{"compound": "Ga2O3 in the amorphous phase", "system": "Ga atom (bonded to 5 O; 3.85 Å from the defect) at an O vacancy (charge +2; the missing O was bonded to 3 Ga; nearest metals Ga at 2.4 Å, Ga at 2.5 Å, Ga at 2.7 Å, Ga at 3.1 Å and Ga at 3.7 Å)", "method": "r²SCAN", "remark": "not checked against measurements; a learned potential made the glass; includes a lasting rearrangement of the glass; without the cell's charged background, about 0.2 eV higher per unit of positive charge; with the core hole its sign may differ", "initial-state chemical shift of the Ga 1s binding energy from its mean in the defect-free film [eV]": 0.28, "change in the atom's initial-state Ga 1s binding energy on introducing the defect [eV]": 0.17}
{"compound": "rutile GeO2", "space_group": "P4_2/mnm", "system": "Ga atom occupying a Ge lattice site next to a Si atom occupying a Ge lattice site, defect charge -1, point group C2v", "method": "RPBE at r2SCAN's lattice", "interatomic distance d_Si–O from the defect Si, averaged over 4 adjacent O atoms [Å]": 1.778}
{"compound": "trigonal Ta2C", "space_group": "P-3m1", "system": "F interstitial, 1 bar F2 atmosphere, in the absence of compound formation", "method": "RPBE on rescaled r2SCAN geometries", "remark": "not checked against measurements", "log10 of the equilibrium concentration of dissolved F in atoms per host atom at 400 °C": -3.1, "log10 of the equilibrium concentration of dissolved F in atoms per host atom at 800 °C": -3.8}
{"compound": "ZrO2 with the monoclinic P21/c structure, Ba acceptors on 6.25% of the cation sublattice, O-site vacancies (3.12%) providing charge compensation", "system": "coherent with the (111) plane of the polar phase at 0% biaxial strain, in its own most stable orientation, one SQS supercell (Zr30Ba2O62)", "method": "r2SCAN+rVV10", "remark": "not checked against measurements; the monoclinic phase is strongly distorted", "energy referenced to the polar Pca21 film [meV per formula unit]": 47.1}
{"compound": "gaseous SiMe2Br2", "system": "name: dibromodimethylsilane", "method": "binary-encounter-Bethe (BEB) theory on G0W0 levels//ωB97X-D3(BJ)", "remark": "not checked against measurements", "total ionization cross section at an incident electron energy of 100 eV [Å²]": 16.9, "total ionization cross section at an incident electron energy of 200 eV [Å²]": 12.7, "total ionization cross section at an incident electron energy of 500 eV [Å²]": 7.18, "total ionization cross section at an incident electron energy of 1000 eV [Å²]": 4.28}
{"compound": "a shorted capacitor of polar (Pca21) Hf0.5Zr0.5O2 (001) between Nb(110) electrodes", "system": "8 cation planes thick, ordered alloy, bcc Nb strained to fit the film, abrupt single-domain model, polarization counted from cubic fluorite", "method": "PBEsol on r2SCAN+rVV10 geometries", "remark": "not checked against measurements", "out-of-plane E-field in the film (negative if depolarizing) [MV/cm]": -0.1}
{"compound": "clean GaN(0001) with a 2×2 Ga-adatom reconstruction", "system": "reaction NH2N(CH3)2(g) → NH2* + N(CH3)2* (dissociative adsorption; NH2 goes to the Ga rest atom and N(CH3)2 to the Ga adatom) at an adatom and the nearest rest atom (bare Ga and bare Ga), slab model with a 1.05 nm² lateral cell", "method": "r2SCAN+rVV10", "remark": "not checked against measurements", "reactant adsorption energy (negative if bound) [eV]": -1.63, "energy change on going from the separated reactants to the product [eV]": -3.58}
{"compound": "SiO2 on 4H-SiC(11-20)", "system": "Si atom (bonded to 3 O at 1.61 to 1.72 Å and 1 C at 1.79 Å; 3.0 Å from the defect's centre; 0.4 Å into the amorphous SiO2 from the interface) at Si on C's site (charge +2; 2.6 Å into the 4H-SiC from the interface) in a stack", "method": "HSE06 ΔSCF", "remark": "atoms' shifts narrowly missed their lab check; one small model of the interface; includes a wider rearrangement of the stack; atoms move off their sites; the frozen core made Si's shifts 12% too large in test molecules; not converged with the cell's size", "EB(Si 2p, with defect) − EB(Si 2p, same atom without defect) [eV]": 3.41}
{"compound": "gas-phase ligand exchange between Ti(CH3)Cl3 and BCl3 to form TiCl4 and BCl2CH3", "method": "PW6B95-D3(BJ)//ωB97X-D3(BJ)", "remark": "not checked against measurements", "enthalpy of activation at 298 K (singlet pathway, from separated reactants) [kJ/mol]": 63.2}
{"compound": "bare Ru(0001)", "system": "band of the twist of CH2 bonded to O and Ru (mixed with the rock of CH2 bonded to O and Ru; one mode per cell) at the reacting site after the step OMe* → H2C=O* + H* (earlier: OMe is adsorbed alone), 1.0 nm² cell", "method": "rev-vdW-DF2", "remark": "not checked against measurements; the product may have lower forms", "infrared band strength per cell for out-of-plane polarisation [km/mol]": 0.0}
{"compound": "CuAu-ordered GaAlAs2", "space_group": "P-4m2", "system": "interstitial Ni, an ordered alloy, with the pure elements as reservoirs", "method": "rev-vdW-DF2 with HSE06 band edges", "remark": "a lower state may be missing; not checked against measurements", "formation energy (EF = Eg/2) [eV]": 1.37, "energetically most favorable charge state, Fermi level halfway between VBM and CBM [e]": 0.00}
{"compound": "amorphous multicomponent oxide with In, Ga and Zn cations in a mole ratio of 5:1:3", "system": "O atom (neighbours Zn at 1.95 Å (which has 4 O), In at 2.10 Å (5 O), In at 2.20 Å (5 O), In at 2.37 Å (6 O); 1.8 Å from the defect) at an O vacancy (charge +2; the missing O was bonded to 2 In and 2 Zn; nearest metals Zn at 1.8 Å, Zn at 2.0 Å, In at 2.4 Å, In at 2.4 Å and Ga at 3.1 Å), spectral broadening 1 eV, measured ZnO peak used as the energy calibration standard", "method": "r2SCAN with half a core hole", "remark": "not checked against measurements; a learned potential made the glass; includes a lasting rearrangement of the glass", "X-ray absorption cross-section σ at O K-edge peak 1 of 3 [Mb]": 0.97, "X-ray absorption cross-section σ at the 2nd of 3 O K-edge peaks [Mb]": 1.12, "O K-edge absorption cross section at the 3rd of 3 peaks [Mb]": 0.48}